Computed values

[r²SCAN+rVV10] C12H13CuNO3 (No. 2): H–C nearest-neighbor distance = 1.08 Å, C–O nearest-neighbor distance = 1.29 Å, N–C nearest-neighbor distance = 1.33 Å, Cu–O nearest-neighbor distance = 1.91 Å
[HSE] PdC10N2H8Br2Cl2 (No. 2): calculated smallest valence-to-conduction band separation at the same k-point = 4.18 eV, calculated band-gap energy (incl. SOC) = 4.08 eV